{"formula": "In3GaAs4 (indium gallium arsenide)", "sg": "P3m1, no. 156", "case": "(11-20) surface, film thickness 10.5 Å", "xc": "PET-OMat-S+D3(BJ) (machine-learned potential)", "surface energy [J/m²]": 0.59}
{"formula": "RhPt3 intermetallic", "sg": "Pm-3m, no. 221", "case": "(111) surface, film thickness 9.0 Å", "xc": "HSE", "remark": "doubtful: it includes the strain energy of another functional's geometry", "surface energy [J/m²]": 1.80}
{"formula": "TaSe4 (tantalum selenide)", "sg": "P4/mcc, no. 124", "case": "(110) surface, film thickness 8.3 Å", "xc": "r²SCAN", "surface energy [J/m²]": 0.07}
{"formula": "IrCoCuAl", "sg": "F-43m", "case": "(110) surface, 6.2 Å film", "xc": "HSE03", "remark": "doubtful: it includes the strain energy of another functional's geometry", "surface energy [J/m²]": 1.76}
{"formula": "TiRhPtZn intermetallic", "sg": "I-4m2, no. 119", "case": "(100) surface, film thickness 8.0 Å", "xc": "vdW-DF2", "remark": "doubtful: it includes the strain energy of another functional's geometry", "surface energy [J/m²]": 1.46}
{"formula": "Pt4Ag intermetallic", "sg": "C2/m, no. 12", "case": "(001) surface, film thickness 17.9 Å", "xc": "LDA", "remark": "doubtful: it includes the strain energy of another functional's geometry", "surface energy [J/m²]": 2.48}
{"formula": "LiAlH4", "sg": "I41/a", "case": "(001) surface, 5.2 Å film", "xc": "GGA-PBEsol", "surface energy [J/m²]": 0.24}
{"formula": "Li2Nb2Se3S", "sg": "P3m1, no. 156", "case": "(11-20) surface, film thickness 5.2 Å", "xc": "r²SCAN+D3(BJ)-ATM", "surface energy [J/m²]": 1.27}
{"formula": "V8Cr intermetallic", "sg": "I4/mmm, no. 139", "case": "(101) surface, film thickness 11.1 Å", "xc": "r²SCAN", "surface energy [J/m²]": 2.87}
{"formula": "Co2Ni", "sg": "I41/amd", "case": "(001) surface, 20.7 Å film", "xc": "BEEF-vdW", "remark": "doubtful: it includes the strain energy of another functional's geometry", "surface energy [J/m²]": 2.36}
{"formula": "Li2UN2", "sg": "P-3m1", "case": "(11-20) surface, 3.4 Å film", "xc": "PBEsol+D4", "surface energy [J/m²]": 1.38}
{"formula": "Ta2RuNiSi2", "sg": "R3m", "case": "(11-20) surface, 6.1 Å film", "xc": "r²SCAN+rVV10", "surface energy [J/m²]": 2.84}